Calculations on LaRuGe (P4/nmm) with r²SCAN+rVV10 yield a crystal density of 7.93 g/cm³, an energy above the convex hull of competing phases of -19 meV atom⁻¹, an atomization energy per atom of 5.74 eV per atom and a DOS(E$_F$) of 0.79 per eV per atom.